[r2SCAN] Ti₃NiGa₂C (#227): main component Vzz of the EFG tensor at C = -0.29 ×10²¹ V/m², EFG asymmetry parameter η at the C site = 0.00